DFT results

r²SCAN run on WMoB₂ in I4̄m2 finished: states at the Fermi level = 0.31 per eV per atom
r²SCAN run on NbZnGa in P4/nmm finished: states at the Fermi level = 0.17 per eV per atom